Calculated properties

## antiparallel bilayer of GaSe-type AlTe midway between AbbA BaaB and AbbA CbbC stacking, bottom-up stacking notation, uppercase anions
r2SCAN+rVV10 results
remark: not checked against measurements
energy relative to AbbA BaaB stacking: 16.86 meV per unit cell
interlayer spacing between the facing atomic planes: 3.753 Å

## missing O atom near the interface of SiO2 on a relaxed Si0.5Ge0.5(001) substrate, SiO2 (amorphous), 0.0 Å in from interface 1, site with silicon coordination 2, μe at the Si0.5Ge0.5 valence band top, energy referred to O2 molecules
r²SCAN results
remark: one site in one model; not checked against measurements
formation energy (charge 0): 4.73 eV
formation energy (charge -1): 7.82 eV
formation energy (charge -2): 8.74 eV